Computed values

Formula & Symmetry & System & Functional & Remark & Result \\
\hline
trigonal AuCoCu4Sn6 & P-3m1 & at 10 GPa & HSE06 hybrid DFT & - & density of states within about 0.4 eV of the Fermi level 0.274 states/eV per atom \\
Au5SnAs2 & Immm & - & MACE-MPA-0 (machine-learned potential) & doubtful: it relaxed to a cell whose proportions differ from the given one's by over 8% & formation energy 0.05 eV per atom \\
VCd12 & Im-3 & - & r2SCAN meta-GGA & - & density of states within about 0.4 eV of the Fermi level 0.431 states/eV per atom; spin polarisation near the Fermi level 12.94 %; largest spin moment on one atom 2.716 μB \\
tetragonal AsBiIn2 & P-4m2 & - & GGA-PBEsol & - & shear modulus (Hill average) 17.43 GPa; Young's modulus (Hill average) 46.19 GPa; elastic constant C11 71.03 GPa; elastic constant C12 25.65 GPa; elastic constant C13 35.44 GPa; elastic constant C33 60.59 GPa \\
monoclinic ordered Ga0.625Al0.375As & Cm & - & GGA-PBEsol & - & volume 23.0 Å³ per atom \\
monoclinic As3WY & P21/m & -0.5% biaxial strain in the (001) plane & r2SCAN meta-GGA & - & energy relative to the unstrained cell 0.365 meV/atom; mean in-plane stress, positive in tension -0.349 GPa \\
orthorhombic BGaIn2P4 & Pmm2 & - & MN12-SX & - & calculated band gap 1.13 eV \\
triclinic C8H6O4S2W & P-1 & - & SOGGA & - & hole mass (harmonic mean over directions) 3.735 m_e \\